{"formula": "beta-CuB4O7", "case": "(110) slab, terminated by BO over 3 O", "xc": "r²SCAN", "perpendicular relaxation of the outermost oxygen atoms away from the slab's central plane [Å]": -0.02, "perpendicular relaxation of the outermost boron atoms away from the slab's central plane [Å]": -0.33}
{"formula": "LuWO4Cl", "sg": "P-1", "case": "(111) surface, ending in LuO over OCl", "xc": "r²SCAN", "perpendicular relaxation of the outermost oxygen atoms away from the slab's central plane [Å]": -0.19, "perpendicular relaxation of the outermost lutetium atoms away from the slab's central plane [Å]": -0.48}
{"formula": "Zn9Ag2Y3", "sg": "Immm", "case": "(001) slab, terminated by Y over 2 Zn", "xc": "r²SCAN", "perpendicular relaxation of the outermost yttrium atoms away from the slab's central plane [Å]": -0.10}
{"formula": "two-layer pseudowollastonite (CaSiO3)", "sg": "C2/c", "case": "(10-1) surface, ending in O over Ca", "xc": "r²SCAN", "perpendicular relaxation of the outermost oxygen atoms away from the slab's central plane [Å]": -0.16}
{"formula": "AuMg3", "sg": "P-3c1", "case": "(10-10) slab, terminated by Mg over MgAu", "xc": "r²SCAN", "perpendicular relaxation of the outermost magnesium atoms away from the slab's central plane [Å]": -0.25}
{"formula": "Gd2S3-type Y2O3", "case": "(101) slab, terminated by Y over O", "xc": "r²SCAN", "perpendicular relaxation of the outermost yttrium atoms away from the slab's central plane [Å]": -0.25}
{"formula": "VTi2C2", "sg": "C2/m", "case": "(101) slab, terminated by VTi2C2 over VTi2C2", "xc": "r²SCAN", "perpendicular relaxation of the outermost vanadium atoms away from the slab's central plane [Å]": -0.05}
{"formula": "In2PdCa", "sg": "Cmcm", "case": "(100) slab, terminated by In2PdCa over In2PdCa", "xc": "r²SCAN", "perpendicular relaxation of the outermost calcium atoms away from the slab's central plane [Å]": -0.13, "perpendicular relaxation of the outermost palladium atoms away from the slab's central plane [Å]": -0.14, "perpendicular relaxation of the outermost indium atoms away from the slab's central plane [Å]": 0.03}
{"formula": "Ir2Zr", "sg": "Fd-3m", "case": "(110) slab, terminated by half a plane of Ir over ZrIr", "xc": "r²SCAN", "perpendicular relaxation of the outermost iridium atoms away from the slab's central plane [Å]": -0.27}
{"formula": "Ga3Ba3N5", "sg": "C2/c", "case": "(001) slab, terminated by half a plane of Ba over N", "xc": "r²SCAN", "perpendicular relaxation of the outermost barium atoms away from the slab's central plane [Å]": -0.21}
{"formula": "SiO2", "sg": "Cc", "case": "(010) surface, ending in O over Si", "xc": "r²SCAN", "perpendicular relaxation of the outermost oxygen atoms away from the slab's central plane [Å]": -0.20}
{"formula": "CrAuS2", "sg": "R-3m", "case": "(01-12) slab, terminated by S over AuCr", "xc": "r²SCAN", "perpendicular relaxation of the outermost sulfur atoms away from the slab's central plane [Å]": -0.07}